With r2SCAN+rVV10, we obtain for CdCl2 (cadmium chloride) [P4_2/mnm, #136] an electron DOS mass of 0.33 mₑ, a density of states effective mass of holes mdh of 3.51 mₑ, a minimum interband spacing to the next-higher band over near-edge electron states of 3.05 eV, an electron effective mass in the lightest direction of 0.31 mₑ, a heaviest principal electron mass of 0.35 mₑ and a magnitude of the exchange splitting of the conduction band edge of 0.00 eV. With r2SCAN, we obtain for CaHfN2 [P63mc] a mean atomic volume of 13.2 Å3/atom. Calculations on NiIrP [P4/nmm, #129] with r2SCAN yield a mean atomic volume of 13.2 Å3/atom. Calculations on the (100) surface of Rh2RuS4 [C2/m] with r2SCAN+rVV10 yield a surface energy per unit area of 0.89 J m⁻². Calculations on Cs2BeSiH6 [P3m1, #156] with r2SCAN yield a calculated VBM–CBM gap of 3.61 eV. With r2SCAN+D4, we obtain for AlTa9Se19 [Cm, #8] (remark: the magnetic order is undecided) a largest site-resolved magnetic moment of 0.29 μB, a saturation magnetization of 0.00 T, a magnitude of the spin polarization at the Fermi level of 0.00 % and an energetic preference for ferromagnetism over the lowest-lying alternative ordering of -4 meV per magnetic atom. With r2SCAN, we obtain for Ti5O9 [Cm] an E_form of -3.23 eV/atom. Measurements on Ti5O9 (P-1) find a formation enthalpy of -4319.5 kJ/mol, or -3.1978 eV/atom (298 K). Calculations on MgSc8SiS10 [P-1, #2] with LDA yield a shear modulus μ of 56 GPa and a modulus of elasticity in tension of 136 GPa. With HSE06, we obtain for wurtzite MgTe [P63mc] a magnetic moment of 0.00 Bohr magnetons per atom. With r2SCAN+rVV10, we obtain for Li3Sb(OH)6Cl2 [C2, #5] a magnetic moment of 0.00 Bohr magnetons per atom. With r2SCAN+U+rVV10, we obtain for PbFe7(SO4)8(OH)7·H2O [P1, #1] an E_form of -1.48 eV/atom. Calculations on Cu2W4O11Te2 [Immm, #71] with r2SCAN yield a shear modulus μ of 41 GPa and a modulus of elasticity in tension of 100 GPa. Calculations on Cs3Mg2ZnSb3 [Pmmn] with HSE06+D3 yield a magnetic moment of 0.00 Bohr magnetons per atom. With r2SCAN, we obtain for K5Na24 [I-43m, #217] a magnetic moment of 0.00 Bohr magnetons per atom. With r2SCAN, we obtain for La17GdO24Cl6 [P1, #1] a shear modulus μ of 25 GPa and a modulus of elasticity in tension of 65 GPa. Calculations on SnSe2 (tin diselenide) [Fd-3m, #227] with r2SCAN+rVV10 yield a bulk modulus B of 40 GPa. Calculations on KSc2Ta3O2N3 [P3m1, #156] with r2SCAN yield a mean atomic volume of 12.3 Å3/atom. Calculations on the (010) surface of Ba3Al12S20 [P21] with r2SCAN yield a surface energy per unit area of 0.42 J m⁻². Calculations on IrOs2O6 [P4_2/mnm, #136] (species: H2) with r2SCAN yield an energy release (−ΔE) on reactive uptake of H2 of 1.60 eV per molecule and a first-step H2 uptake by mass of 0.68 %. Calculations on Sc2RuPt (211) [Fm-3m, #225] with r2SCAN yield a surface energy per unit area of 2.09 J m⁻². Calculations on Cs4NaSnWO3F9 (10-2) [P2_1/m, #11] with r2SCAN yield a surface energy per unit area of 0.22 J m⁻². Calculations on GaAlB2O5 [P1, #1] (spin-paired calculation) with r2SCAN yield a volumetric mass density of 3.15 g/cm^3 and a cohesion energy of 6.06 eV/atom. With r2SCAN, we obtain for scheelite cerium(IV) germanate a mean atomic volume of 12.1 Å3/atom. Calculations on LiCrSiO4 [P4_122, #91] (element: Li, temperature: 1000, vacancies: 4) with PET-OMat, by classical dynamics yield a log₁₀ σ_Li (ionic, 1000 K, 4% of Li sites vacant, universal-potential MD, value or upper limit) of -0.68 S/cm and an activation energy for Li diffusion with 4% Li vacancies from MD with a universal potential of 0.21 eV.